| Formula | Space group | System | Functional | Result |
|---|---|---|---|---|
| γ-P3N5 | Imm2 | Si substituting for P (4-fold site), 1 in 12 | PET-OMat-S (machine-learned potential) | substitution energy -0.24 eV |
| Pt₂CdSn | P6̄m2, no. 187 | - | DFT (LDA) | volume 19.5 Å³ per atom |